Simulation summary

Crystal; Space group; Method; Result
Cd2MgZnS2Se2; Pm; r2SCAN meta-GGA; "average distance from Zn to its 4 nearest neighbors 2.438 Å; average distance from Mg to its 4 nearest neighbors 2.503 Å"
V2SnPtS8; P3m1; r²SCAN+rVV10; average volume per atom 19.5 Å3/atom